- monoclinic bismuth sulfate (20-1) surface (C2/c): HSE06, as a correction to r²SCAN+rVV10 ionisation energy calculated with HSE06 9.24 eV, HSE06 electron affinity 3.24 eV